DFT results

Compound  Space group  System  Method  Result
Bi1 Na2 O6 Ta1  R3  under biaxial strain of -1.6% in the (10-10) plane  r²SCAN  average ε_∞ 4.994; orientationally averaged refractive index in the long-wavelength limit 2.235
As2 Bi2 Ga3 In1  Amm2  -  HSE06  density of electronic states g(E) within roughly 0.2 eV on either side of the Fermi level 0.015 states/eV per atom
Al3 Co1 Ta2  R-3m  -  TM  V/N 14.4 Å3/atom
C1 Rh1 V2  R-3m  -  RPA@r²SCAN  E_form -0.49 eV atom⁻¹
Cr1 H5 K2  P4/mmm  -  PET-OMat-S (machine-learned potential)  V/N 16.3 Å3/atom
P2 Sc1 Ti1  R-3m  external pressure of 20 GPa  HSE06  lowest q = 0 optical phonon frequency ν_opt (minus sign if imaginary) 262.6 1/cm
Ag4C2S3O3  Pm  -  r²SCAN+D4  m_h* (harmonic average over directions) 0.903 m_0
Co1 In1 Ir1 Lu1  F-43m  -  SevenNet-l3i5 (machine-learned potential)  K_0 139 GPa
YHfPt4Ga2  P-6m2  -  r²SCAN  phonon-induced electrical resistivity parallel to the basal plane at 300 K 16.92 uOhm cm; phonon-limited resistivity along the c axis at 300 K 64.59 uOhm cm; electron-phonon interaction constant lambda 0.367; electron mean free path at 300 K 7.669 nm
C6 Hf3 Nb1 Ta2  P-3m1  lattice parameters set to Ti3Ta2NbC6 values  HSE12+SOC  density of electronic states g(E) within roughly 0.4 eV on either side of the Fermi level 0.202 states/eV per atom
Ag1 Ti1  Pm-3m  -  PBEsol  density of electronic states g(E) within roughly 0.2 eV on either side of the Fermi level 0.964 states/eV per atom; average Fermi velocity 2.866 10⁵ m/s; DOS spin polarization near E_F -0.64 %; maximum site-projected spin moment 0.678 μ_B
Ac2O3  P-3m1  at 4 GPa  DD-r²SCANH  calculated smallest direct gap 6.156 eV